r2SCAN+rVV10 predicts that Ag1 Fr1 O1 in I4/mmm, #139 has a ΔH_f of -0.8 eV per atom.
DFT (r2SCAN) gives Ag1 Ca1 Mg1 in P-62m, #189 a ΔH_f of -0.3 eV per atom.
DFT (r2SCAN) predicts that BaLa3 in R-3m has a ΔH_f of 0.1 eV per atom.
DFT (r2SCAN) gives Ba2 F8 Po1 in Imm2, #44 a ΔH_f of -3.4 eV per atom.
DFT (r2SCAN) predicts that In3 Ti12 Zn1 in P4/mmm, #123 has a ΔH_f of -0.2 eV per atom.
DFT (r2SCAN) predicts that SrZn2Ge2 in I4/mmm has a ΔH_f of -0.3 eV per atom.
DFT (r2SCAN) gives Ag3 Ba3 In8 in Immm, #71 a ΔH_f of -0.4 eV per atom.
r2SCAN+U gives Cs3Na2VF9 in C2/m a ΔH_f of -3.1 eV per atom.
r2SCAN+rVV10 gives Ge1 I4 Sr1 in C2/m, #12 a ΔH_f of -1.1 eV per atom.
DFT (r2SCAN) gives Sc6PtAl5 in Cmmm a ΔH_f of -0.6 eV per atom.
r2SCAN+rVV10 gives CsTl2AsCl6 in R-3 a ΔH_f of -1.3 eV per atom.
DFT (r2SCAN) predicts that Co7 Ga16 Hf6 in Fm-3m, #225 has a ΔH_f of -0.4 eV per atom.